Computed values

At the scalar-relativistic LDA level, an isolated neutral Be–Si atom pair (lowest state found, referenced to the free atoms) (remark: not checked against measurements) shows an interaction energy (0.05 Å apart) of 11510.1 eV, an interaction energy (0.07 Å apart) of 7360.3 eV, an interaction energy (0.1 Å apart) of 4391.4 eV, an interaction energy (0.125 Å apart) of 3088.0 eV, an interaction energy (0.15 Å apart) of 2277.2 eV and an interaction energy (0.2 Å apart) of 1377.5 eV. According to scalar-relativistic MP2, an isolated pair of neutral Na and Sb atoms (lowest electronic state found, relative to the separate atoms) (remark: not checked against measurements) has an interaction energy (1.1 Å apart) of 62.91 eV, an interaction energy (1.2 Å apart) of 41.37 eV, an interaction energy (1.3 Å apart) of 27.99 eV, an interaction energy (1.4 Å apart) of 19.46 eV, an interaction energy (1.5 Å apart) of 13.87 eV and an interaction energy (1.6 Å apart) of 10.09 eV. At the scalar-relativistic MP2 level, an isolated pair of neutral Cs and Hf atoms (lowest electronic state found, relative to the separate atoms) (remark: not checked against measurements) shows an interaction energy (0.4 Å apart) of 8459.9 eV, an interaction energy (0.8 Å apart) of 773.6 eV, an interaction energy (0.9 Å apart) of 482.3 eV, an interaction energy (1 Å apart) of 312.1 eV and an interaction energy (1.1 Å apart) of 205.9 eV. At the scalar-relativistic MP2 level, an isolated neutral Li–V atom pair (lowest state found, referenced to the free atoms) (remark: not checked against measurements) shows an interaction energy (0.3 Å apart) of 694.1 eV, an interaction energy (0.35 Å apart) of 475.0 eV, an interaction energy (0.4 Å apart) of 335.6 eV, an interaction energy (0.45 Å apart) of 244.6 eV, an interaction energy (0.5 Å apart) of 183.5 eV and an interaction energy (0.6 Å apart) of 110.4 eV. At the scalar-relativistic MP2 level, an isolated pair of neutral Ni and Cu atoms (lowest electronic state found, relative to the separate atoms) (remark: not checked against measurements) shows an interaction energy (1.5 Å apart) of 5.920 eV, an interaction energy (1.6 Å apart) of 2.892 eV, an interaction energy (1.8 Å apart) of -0.463 eV and an interaction energy (2 Å apart) of -1.731 eV. At the scalar-relativistic MP2 level, an isolated neutral Be–Re atom pair (lowest state found, referenced to the free atoms) (remark: not checked against measurements) shows an interaction energy (0.45 Å apart) of 654.1 eV, an interaction energy (0.5 Å apart) of 476.8 eV and an interaction energy (0.6 Å apart) of 268.3 eV. According to scalar-relativistic Hartree-Fock, an isolated pair of neutral Br and Te atoms (lowest electronic state found, relative to the separate atoms) (remark: not checked against measurements) has an interaction energy (0.7 Å apart) of 918.0 eV, an interaction energy (0.8 Å apart) of 560.5 eV, an interaction energy (0.9 Å apart) of 347.8 eV, an interaction energy (1 Å apart) of 223.9 eV, an interaction energy (1.1 Å apart) of 149.0 eV and an interaction energy (1.2 Å apart) of 101.2 eV. At the scalar-relativistic r2SCAN level, an isolated neutral Rb–Nb atom pair (lowest state found, referenced to the free atoms) (remark: not checked against measurements) shows an interaction energy (2.2 Å apart) of 1.351 eV, an interaction energy (2.4 Å apart) of 0.213 eV, an interaction energy (2.6 Å apart) of -0.331 eV and an interaction energy (2.8 Å apart) of -0.586 eV. At the scalar-relativistic PBE0 level, an isolated neutral V–Bi atom pair (lowest state found, referenced to the free atoms) (remark: not checked against measurements; lacks spin-orbit coupling, which matters here) shows an interaction energy (1 Å apart) of 198.4 eV, an interaction energy (1.1 Å apart) of 133.3 eV, an interaction energy (1.2 Å apart) of 90.02 eV, an interaction energy (1.3 Å apart) of 59.78 eV, an interaction energy (1.4 Å apart) of 39.83 eV and an interaction energy (1.5 Å apart) of 26.13 eV. At the scalar-relativistic PBE0 level, an isolated neutral Nb–In atom pair (lowest state found, referenced to the free atoms) (remark: not checked against measurements) shows an interaction energy (0.8 Å apart) of 582.0 eV, an interaction energy (0.9 Å apart) of 355.2 eV, an interaction energy (1 Å apart) of 225.9 eV, an interaction energy (1.1 Å apart) of 148.4 eV, an interaction energy (1.2 Å apart) of 99.52 eV and an interaction energy (1.3 Å apart) of 67.21 eV. According to scalar-relativistic ωB97M-V, an isolated neutral Sc–Co atom pair (lowest state found, referenced to the free atoms) (remark: not checked against measurements) has an interaction energy (0.2 Å apart) of 10568.7 eV, an interaction energy (0.25 Å apart) of 6489.4 eV, an interaction energy (0.3 Å apart) of 4155.6 eV, an interaction energy (0.35 Å apart) of 2789.2 eV, an interaction energy (0.4 Å apart) of 1960.9 eV and an interaction energy (0.45 Å apart) of 1431.1 eV. According to scalar-relativistic Hartree-Fock, an isolated neutral K–Bi atom pair (lowest state found, referenced to the free atoms) (remark: not checked against measurements) has an interaction energy (0.7 Å apart) of 759.4 eV, an interaction energy (0.8 Å apart) of 470.9 eV, an interaction energy (0.9 Å apart) of 306.2 eV and an interaction energy (1 Å apart) of 205.8 eV. At the scalar-relativistic ωB97M-V level, an isolated neutral Ag–Cs atom pair (lowest state found, referenced to the free atoms) (remark: not checked against measurements) shows an interaction energy (2.4 Å apart) of -0.078 eV and an interaction energy (2.6 Å apart) of -0.844 eV. According to scalar-relativistic r2SCAN, an isolated neutral V–Pd atom pair (lowest state found, referenced to the free atoms) (remark: not checked against measurements) has an interaction energy (0.6 Å apart) of 987.4 eV, an interaction energy (0.7 Å apart) of 545.4 eV and an interaction energy (0.8 Å apart) of 311.4 eV. At the scalar-relativistic PBE0 level, an isolated neutral Te–Pt atom pair (lowest state found, referenced to the free atoms) (remark: not checked against measurements; lacks spin-orbit coupling, which matters here) shows an interaction energy (2 Å apart) of -1.371 eV and an interaction energy (2.2 Å apart) of -3.273 eV. At the scalar-relativistic Hartree-Fock level, an isolated neutral Na–Ta atom pair (lowest state found, referenced to the free atoms) (remark: not checked against measurements) shows an interaction energy (0.25 Å apart) of 7660.8 eV, an interaction energy (0.3 Å apart) of 4896.7 eV, an interaction energy (0.35 Å apart) of 3246.4 eV, an interaction energy (0.4 Å apart) of 2245.0 eV, an interaction energy (0.45 Å apart) of 1603.3 eV and an interaction energy (0.5 Å apart) of 1167.3 eV.